## CH3OH(ads) on Rh(211)
r2SCAN+rVV10//rev-vdW-DF2 results
remark: the same calculation in rev-vdW-DF2 missed its lab check; the slab's lower magnetic state isn't used
binding energy to the surface (negative if bound): -0.98 eV
formation energy relative to CH4(g), H2O(g) and H2(g): 0.30 eV

## TiN (100), bare, reaction [C4H7O]* + Ru(EtCp)2 → EtCp* + [C4H7O]Ru(EtCp)* (Ru(EtCp)2 = bis(ethylcyclopentadienyl)ruthenium) at a full inhibitor layer of butanal (bound by butanal → C4H7O* + ½ H2; 5.6 per nm²), less one molecule per cell,, at a gas pressure of 10 Pa, in a 1.78 nm² simulation cell
transition-state theory on r2SCAN+rVV10 results
remark: not checked against measurements; from a constrained structure, not a true saddle; with estimated vibrations
log10 of the forward prefactor in s⁻¹ at 250 °C, with the adsorbed state as the initial state: 13.5
log10 of the forward rate constant from the adsorbed state (s⁻¹) at 250 °C: -27.2

## As-doped 4H-SiC (P6₃mc, 0.781% of Si sites substituted, 3.8×10²⁰ cm⁻³), dopants: neutral and periodic, site: quasi-cubic, neighbors: 4 C, lattice: undoped r2SCAN, site symmetry: 3m, SOC: off
LAK on r2SCAN geometries results
remark: the same calculation in HSE06 missed its lab check; another form is close in energy, and other methods may prefer it
calculated Δ(EC − EV) on doping for the host-like band edges: -0.028 eV

## amorphous SiO2 dried to 1.4 free OH per nm², with strained Si atoms exposed, HfCl4 adsorbed on a full inhibitor layer of aniline (bound by aniline → C6H6N* + H*; 1.4 per nm²), at a gas pressure of 10 Pa, in a 1.45 nm² simulation cell
transition-state theory on ωB97M-V//r2SCAN+rVV10 results
remark: not checked against measurements; one patch of a glass that a learned potential made; the slab has a lower form; with estimated vibrations
log10 of the equilibrium site occupancy (fraction of sites) by the intact molecule at 250 °C, neglecting reactions: -0.8

## non-crystalline Al2O3 with 7.2 surface OH groups per square nanometer, reaction O-H* + GaMe3 → O-GaMe2* + CH4 (GaMe3 = trimethylgallium), at a gas pressure of 10 Pa, in a 1.11 nm² simulation cell
transition-state theory on ωB97M-V//r2SCAN+rVV10 results
remark: r2SCAN+rVV10 missed its lab check on sticking probabilities; includes a surface proton's move; one patch of a glass that a learned potential made; the slab has a lower form
Arrhenius activation energy for reaction from the adsorbed state (250 °C): 0.49 eV
log10 of the forward rate constant from the adsorbed state (s⁻¹) at 250 °C: 8.2

## ZnI2* dissociation to ZnI* + I* at the (110) surface of molybdenum
r2SCAN+rVV10//rev-vdW-DF2 results
remark: the same calculation in rev-vdW-DF2 missed its lab check; a bond is so stretched that an adsorbate may be little more than its pieces; the barrier may be far too high, as the path may not begin at the reactant's lowest pose; the path may not begin at the reactant's pose; no saddle, as the path falls straight to the products
energy barrier of the proposed pathway from the adsorbed reactant: 0.71 eV

## iridium monosilicide in Pnma, unsupported (101) film with a thickness of 0.42 nm, made, slab of 6 atomic planes cleaved to leave Ir 0.21 Å above the underlying Si plane on each face, conduction along [10-1] at 300 K
RPBE on rescaled r2SCAN geometries results
remark: not checked against measurements; partly reconstructed from the ideal cut
ballistic conductance per unit width G/W: 2.21 G₀/nm
area-normalized ballistic conductance: 0.407 ×10¹⁵ S/m²
(G_bal/A)/(G_bal/A)_bulk: 1.53
conductivity ratio σ/σ_bulk assuming equal, constant relaxation times: 2.17

## 3-layer stack of BN in Ab Bc Ca stacking, bottom-up stacking notation, uppercase anions
r2SCAN+rVV10 results
remark: not checked against measurements
fraction of the CBM probability density in layer 2 from the bottom: 45 %
fraction of the CBM probability density in layer 3 from the bottom: 41 %

## gas-phase dissociative electron attachment e⁻ + NMe2Pr → (CH3)2NCH2CH2⁻ + CH3, parent molecule: N,N-dimethylpropylamine
PBE0-D3(BJ)//ωB97X-D3(BJ) results
remark: not checked against measurements
thermodynamic energy threshold E_thr at 0 K: 3.59 eV

## Ge-doped orthorhombic Pbcn HfO2 with 37.5% of cation sites doped, 0 GPa, Hf20Ge12O64 quasirandom supercell, single configuration
r2SCAN results
remark: not checked against measurements
shortest cell edge in the pseudocubic setting: 4.749 Å
intermediate-length cell edge in the pseudocubic setting: 5.022 Å
longest edge of the pseudocubic cell: 5.534 Å

## Si(001)-(2×1) with all other surface sites capped by H, reaction SiCl2(g) → SiCl2* (addition to dangling bonds; the Si atom bridges the two sites) at the two atoms of one dimer (bare Ge and bare Ge), 2.36 nm² supercell
rev-vdW-DF2//r2SCAN+rVV10 results
remark: not checked against measurements
E_rxn (product vs. separated reactants): -1.96 eV

## germanium in Fd-3m, germanium recoil atom, primary knock-on atom with 4 bonds to Ge, given 51.4 eV of kinetic energy along [-0.04 -0.73 1], 35° from head-on with a bonded neighbor, aimed 0.6 Å wide of the Ge atom 4.0 Å ahead, one 144-atom simulation at 0 K
PBEsol on r2SCAN geometries results
remark: not checked against measurements
stored energy E_stored of the displacement damage after structural relaxation: 4.68 eV

## hafnium dioxide in P21/c, (-111) surface, baddeleyite structure, axes a < b < c, β = 100°, 15.7 Å slab, relaxed in the 1×1 cell, cut between atomic planes 0.67 Å apart, with O outermost on both sides, for the O atom 0.92 Å below the outermost atom
r2SCAN results
out-of-plane displacement Δz from the bulk site (positive outward): 0.11 Å
displacement parallel to the surface from the ideal bulk site: 0.07 Å
partial charge from Bader analysis: -1.31 e
minimum O-Hf distance: 2.054 Å

## a free-standing (001) film of 6 cation layers cut from β (C2/m) Ga2O3, indexed on a 12.2 × 3.0 × 5.8 Å cell, 2×1 cell, with 1 NH3 taken up on each face per 37 Å² cell
r2SCAN+rVV10 results
remark: not checked against measurements; sensitive to the arrangement of H
magnitude of the vacuum-level step across the film: 0.00 eV
ionisation potential shift relative to the clean slab (measured from the bulk valence band maximum, averaged over the two faces): -2.98 eV

## bare amorphous InGaZnO4, Al atom (bonded to O and 2 C, and to O of the surface) of intact adsorbed AlMe2(OiPr), coverage 0.86 per nm²
r2SCAN on r2SCAN+rVV10 geometries results
remark: one small patch, and a learned potential made the glass
Bader charge on Al in the ground state: 2.36 e
Al Bader charge (core-hole state, incl. hole charge): 2.57 e
extra electrons in the adsorbate's Bader volumes with the core hole relative to the ground state (overestimate of charge transfer): 0.20

## aqueous cleavage of the Si-O bond of SiH2(OSiH3)-OSiH3 (a cluster model of hydrogen silsesquioxane) by acid hydrolysis with H3O⁺, 3 added explicit waters, c(etchant) = 1 mol/L, along the associative path
DLPNO-CCSD(T)/CBS//B3LYP-D4 plus ωB97M-V/SMD solvation results
remark: this method missed its lab check; the change with temperature is unreliable; probably too high, as the hydronium must stay beside the bond
log10 of the Eyring rate constant per bond (s⁻¹) at 80 °C and 1 M etchant: -1.9
log10 of the Eyring rate constant per bond (s⁻¹) at 160 °C and 1 M etchant: -1.0

## beta-ZrF4 (100), ligand transfer F* + Hacac → acac* + HF, which hands acac to a top Zr atom (originally bonded to 6 F), 1.54 nm² supercell
HSE06-D3(BJ)//r2SCAN+rVV10 results
remark: not checked against measurements
ΔE_ads before reaction (negative if bound): -1.74 eV
reaction energy at infinite separation of both reactants and products: -0.99 eV
reaction energy with products still adsorbed, relative to the separated reactants: -1.31 eV
product desorption energy: 0.32 eV
overall reaction energy for the lowest-energy surface structure found, separated reactants to separated products: -1.10 eV

## CuAu-ordered Ga0.5Al0.5As in P-4m2, point defect In_Al, chemically ordered alloy
DD-RSH-CAM results
only stable charge state: 0.00 e

## gaseous SnF4(NH3)⁺, doublet, in loosely held pieces, cation of: amminetetrafluorotin
ωB97X-D3(BJ) results
Hirshfeld charge of the tin atom: 1.04 e
lowest F Hirshfeld atomic charge: -0.22 e
maximum Hirshfeld partial charge among the F atoms: -0.21 e
Hirshfeld spin density on Sn: 0.00
Hirshfeld spin on each F: 0.00

## CCN* dissociation to C2* + N* at the (211) surface of iridium
harmonic transition-state theory on rev-vdW-DF2 results
remark: this method missed its lab check on barriers
log10 of the rate constant of the forward reaction in s⁻¹ at 200 °C: -2.6
log10 of the rate constant of the forward reaction in s⁻¹ at 300 °C: 0.0
log10 of the rate constant of the forward reaction in s⁻¹ at 400 °C: 1.9
300 °C reverse rate constant per site at unit coverages, log10(k/s⁻¹): -7.0

## gaseous InH3(OH2)
PBE0-D3(BJ) results
shortest center-to-ligand In-H distance: 1.726 Å
longest center-to-ligand In-H distance: 1.737 Å
In-L bond length (L bound through O): 2.441 Å
IAO charge on the central In: 0.48 e
central-atom In charge from Bader charge analysis: 1.15 e

## Co(0001) (clean surface), surface Co atom (bonded to 9 Co, and to F of the adsorbate; 0.1 Å above the adsorbate-free surface's top heavy atom; one of 4 alike) beside reacted F2 (split into 2 × F (on Co)), coverage 1.19 × 10¹⁴ cm⁻²
RPBE ΔSCF on r2SCAN+rVV10 geometries results
remark: its lab check passed, but had no case like this; its calibration, in a metal, may not carry over; other products may be lower; about the mean of a spin-split line
Co 2p3/2 BE (vs. EF, one-point calibration to experiment): 778.11 eV

## Bi cluster with 4 atoms on Ru(0001), prior to any reaction with the substrate
r2SCAN+rVV10 results
remark: this method missed its lab check; a larger cell may hold a lower, longer shape
energy of the heaped or upright form less the flat-lying form: 3.68 eV

## the reaction Ni(EtCp)2* + O* → Ni(cyclo[C(CHCH3)CHCHCHCH])(EtCp)* + OH* on Ni(111)
harmonic transition-state theory on r2SCAN+rVV10//rev-vdW-DF2 results
remark: the same calculation in rev-vdW-DF2 missed its lab check on barriers; its magnetic state may differ from rev-vdW-DF2's; the barrier may be too low, as DFT didn't follow the whole path
300 °C reverse rate constant per site at unit coverages, log10(k/s⁻¹): -9.3